cleavage of Si3H8* into SiH3SiH2SiH2* and H* on NiSi(111) with Ni/Si termination and 1.9 preadsorbed EtCp per nm², surface cell area 1.54 nm² by r²SCAN+rVV10//rev-vdW-DF2 (remark: the same calculation in rev-vdW-DF2 missed its lab check on clean surfaces' barriers; a lower path, on which other bonds change too, may exist) -> energy barrier for the surface reaction from the adsorbed initial state 0.64 eV, E_a,rev (from separately adsorbed products) 1.86 eV, E_TS relative to the gas-phase reactant -0.15 eV
clean (10-10)-oriented GaN surface, surface Ga atom (bonded to 3 N, and to N of the adsorbate; 0.1 Å below the adsorbate-free surface's top heavy atom) beside intact adsorbed HNMe2, at a coverage of 1.01/nm² by HSE06 ΔSCF on r²SCAN+rVV10 geometries (remark: its lab check passed, but had no case like this) -> Ga 2p3/2 core-level shift with respect to the substrate line 0.26 eV
hydroxylated (101) face of α-cristobalite SiO2 with 4.9 OH nm⁻² present as single silanols, band of the O-H stretch of hydrogen-bonded OH bonded to Si (the higher in wavenumber of 2 such; one mode per cell) at the reacting site before the step Ta-O-H* + HfCl4 → Ta-O-HfCl3* + HCl (earlier: TaCl5 binds at O-H and loses Cl as HCl, then H2O replaces the grafted group's Cl with OH, releasing HCl (four times)), cell area 1.6 nm² by DFT-PBEsol -> mean length of the bonds involved in the stretch 0.991 Å
AlN, vanadium substituting for aluminum, +1 charge state, S = 1/2, symmetry close to Cs by PBEsol on HSE06 geometries (remark: not a gapped ground state in this method; sensitive to the k-mesh) -> total spin population on the Al atoms 0.05 electrons, total spin population on the N atoms 0.03 electrons, total spin population on the V atoms 0.92 electrons
AlSb (space group F-43m) doped with 5.4×10²⁰ cm⁻³ Mg occupying 3.12% of the Al sublattice, periodically repeated neutral impurities, r2SCAN+rVV10 lattice of the pure host by DFT-r2SCAN (remark: not checked against measurements) -> mean Δa/a_0 (free cell) 0.125 %, doping-induced linear strain coefficient β (ε = βN) 2.34 Å3, computed E_g(strained) − E_g(unstrained) for the dopant-induced lattice strain alone 0.005 eV
a single W adatom on Cu(111) with Ga in a quarter of its top layer by r²SCAN+rVV10 (remark: functionals disagree on its spin; the added element's arrangement is assumed) -> closest Cu separation at the diffusion saddle point (lowest-barrier hop) 2.40 Å, elevation above the unadsorbed surface's outermost atom at the activated state of the easiest hop 1.77 Å, Bader charge at the saddle point for the most favorable hop 0.23 e, size of the adatom's Hirshfeld spin moment at the activated state of the easiest hop 3.51 Bohr magnetons
clean (110) surface of tungsten, Al atom (in C4H10AlO; bonded to O and C, and to 2 W of the surface) of the adsorbed product of the step AlMe2(OiPr) → AlMe(OiPr)* + Me*, at a coverage of 0.88/nm² by r²SCAN ΔSCF on r²SCAN+rVV10 geometries (remark: its lab check passed, but had no case like this; its calibration, in a metal, may not carry over; the product may have lower forms) -> Al 2p3/2 binding energy (referenced to the Fermi level, calibrated to one measured line) 72.67 eV
reaction IrCp(CO)2* → Ir(CO)2* + (Cp)* on Ir(111) precovered with 5.0 O per nm², surface cell area 1.61 nm² by harmonic transition-state theory on RPBE//rev-vdW-DF2 (remark: an adsorbate's ring lies on the surface, and has nearly left its metal; DFT didn't follow the whole path; may be too fast, as any rise to the separated fragments isn't counted) -> log10(k_f/s⁻¹) at 200 °C 8.5, log10(k_f/s⁻¹) at 300 °C 9.3, log10(k_f/s⁻¹) at 400 °C 9.9